When Ba3CaS4 (I4/mmm) is calculated with optB88-vdW (remark: doubtful: it includes the strain energy of another functional's geometry), the energy relative to the P4/mmm order is -4.966 meV/atom.
We ran HSEsol on Hf₃Ru₂Ni (I4/mmm) (I4/mmm site ordering, fraction of unlike pairs = 67%) (remark: doubtful: it includes the strain energy of another functional's geometry) and found that its energy relative to the P4/mmm order is 14.39 meV/atom.
We ran PET-OMat-S (machine-learned potential) on ScZr₃Cu₄ (I4/mmm) (I4/mmm site ordering, fraction of unlike pairs = 42%) and found that its energy relative to the P4/mmm order is 3.971 meV/atom.
When V₃MoC₄ (Imma) is calculated with GFN1-xTB (tight binding), the energy relative to the P4/mmm order is -18.34 meV/atom.
When InGaAs₂ (R3̄m) is calculated with RPA@r2SCAN, the energy relative to the P4/mmm order is -31.02 meV/atom.
We ran r²SCAN on Pb2SeTe (Imma) and found that its energy relative to the P4/mmm order is -13.71 meV/atom.
We ran WC on Ir₃CuAl₄ (I4/mmm) (I4/mmm site ordering, fraction of unlike pairs = 50%) (remark: doubtful: it includes the strain energy of another functional's geometry) and found that its energy relative to the P4/mmm order is 0.618 meV/atom.
We ran AM05 on Sr₄TeSe₃ (I4/mmm) (remark: doubtful: it includes the strain energy of another functional's geometry) and found that its energy relative to the P4/mmm order is 2.367 meV/atom.
We ran r2SCAN+SOC on CdHgSe₂ (Fd3̄m) (remark: doubtful: it includes the strain energy of another functional's geometry) and found that its energy relative to the P4/mmm order is 19.69 meV/atom.
When SrLa₃Mg₄ (I4₁/amd) is calculated with PET-OMat-S (machine-learned potential), the energy relative to the P4/mmm order is -0.192 meV/atom.
We ran PET-MAD-S 1.6 (machine-learned potential) on LaAg₂AlPb (I4mm) (I4mm site ordering, fraction of unlike pairs = 50%) and found that its energy relative to the P4/mmm order is -11.39 meV/atom.
When Pd₆AlSb (Amm2) is calculated with r2SCAN+SOC (remark: doubtful: it includes the strain energy of another functional's geometry), the energy relative to the P4/mmm order is 2.710 meV/atom.
We ran LDA on Sc₃IrZn₂ (I4/mmm) (I4/mmm site ordering, fraction of unlike pairs = 56%) (remark: doubtful: it includes the strain energy of another functional's geometry) and found that its energy relative to the P4/mmm order is -20.98 meV/atom.
We ran RPA@r2SCAN on InZrN₂ (R3̄m) and found that its energy relative to the P4/mmm order is 33.41 meV/atom.
We ran WC on Co₃GaAl₂ (I4/mmm) (I4/mmm site ordering, fraction of unlike pairs = 67%) (remark: doubtful: it includes the strain energy of another functional's geometry) and found that its energy relative to the P4/mmm order is 2.393 meV/atom.
We ran MACE-MPA-0 (machine-learned potential) on MnCo₂Ni₉ (I4/mmm) (I4/mmm site ordering, fraction of unlike pairs = 56%) and found that its energy relative to the P4/mmm order is -1.583 meV/atom.